Computed values

carborundum (space group P-3m1, No. 164); r²SCAN; crystal density: 3.17 g/cm³; energy relative to the most stable decomposition products: 103 meV per atom; cohesive energy Ec: 6.34 eV per atom [experimental value: SiC (6H, P63mc): density = 3.21 g/cm³ (calculated from cell, X-ray); SiC (phase not stated): cohesive energy = 283 kcal/mol, or 6.14 eV per atom (heat of vaporization)]
GeSe (space group Pbam); optB86b-vdW; crystal density: 5.28 g/cm³; energy relative to the most stable decomposition products: -87 meV per atom [experimental value: GeSe (orthorhombic, Pnma): density = 5.52 g/cm³]